{"compound": "AuO2Y", "space_group": "#194", "method": "HSE06", "remark": "with spin-orbit coupling", "energy above the lowest-energy combination of other phases [meV atom⁻¹]": 46}
{"compound": "Bi2CaZn", "space_group": "#129", "method": "r2SCAN+rVV10", "remark": "with spin-orbit coupling", "energy above the lowest-energy combination of other phases [meV atom⁻¹]": 52}
{"compound": "AlAuMg2", "space_group": "#63", "method": "r2SCAN", "remark": "with spin-orbit coupling", "energy above the lowest-energy combination of other phases [meV atom⁻¹]": 46}
{"compound": "Pt8Y", "space_group": "#139", "method": "r2SCAN", "remark": "with spin-orbit coupling", "energy above the lowest-energy combination of other phases [meV atom⁻¹]": 59}
{"compound": "Hf2Ni2Sn", "space_group": "#136", "method": "r2SCAN", "remark": "with spin-orbit coupling", "energy above the lowest-energy combination of other phases [meV atom⁻¹]": 31}
{"compound": "ScPd6Bi", "space_group": "Fm-3m", "method": "r2SCAN", "remark": "with spin-orbit coupling", "energy above the lowest-energy combination of other phases [meV atom⁻¹]": 46}
{"compound": "Ge4LiRh", "space_group": "#140", "method": "r2SCAN+rVV10", "energy above the lowest-energy combination of other phases [meV atom⁻¹]": 42, "Fermi-level density of states [per eV per atom]": 0.19}
{"compound": "HfSe4Te", "space_group": "#10", "method": "r2SCAN+D4", "remark": "with spin-orbit coupling", "energy above the lowest-energy combination of other phases [meV atom⁻¹]": 34}
{"compound": "Mo5Ta2W5", "space_group": "#12", "method": "r2SCAN", "energy above the lowest-energy combination of other phases [meV atom⁻¹]": 6, "E_coh [eV/atom]": 7.09, "Fermi-level density of states [per eV per atom]": 0.41}
{"compound": "BiCaSe4Y", "space_group": "#10", "method": "r2SCAN+rVV10", "remark": "with spin-orbit coupling", "energy above the lowest-energy combination of other phases [meV atom⁻¹]": 33}
{"compound": "CrFeO6Y2", "space_group": "#14", "method": "r2SCAN", "energy above the lowest-energy combination of other phases [meV atom⁻¹]": 3}
{"compound": "AsIn3Te2", "space_group": "#71", "method": "r2SCAN", "remark": "with spin-orbit coupling", "energy above the lowest-energy combination of other phases [meV atom⁻¹]": 122}